{"formula": "Cl1 Cs1 O2 Se1", "sg": "P2_1/m", "xc": "r2SCAN meta-GGA", "electron effective mass [m0]": 0.72}
{"formula": "Ac1 F6 Li1 Ni1", "sg": "P312", "xc": "r2SCAN+U", "electron effective mass [m0]": 24.00}
{"formula": "In4IBr3", "sg": "Cmmm", "xc": "r2SCAN+rVV10", "electron effective mass [m0]": 0.30}
{"formula": "C11H20AuClN4O", "sg": "P-1", "xc": "r2SCAN+rVV10", "electron effective mass [m0]": 1.50}
{"formula": "C7H11Cl4N2Sb", "sg": "C2/c", "xc": "r2SCAN+rVV10", "electron effective mass [m0]": 6.90}
{"formula": "Cu2 La1 Lu1 O2 S2", "sg": "P4mm", "xc": "r2SCAN meta-GGA", "electron effective mass [m0]": 0.38}
{"formula": "Ca2 Mn1 O3", "sg": "Immm", "xc": "r2SCAN+U", "electron effective mass [m0]": 0.49}
{"formula": "Ba2 Na3 Np1 O6", "sg": "C2/m", "xc": "r2SCAN meta-GGA", "electron effective mass [m0]": 11.00}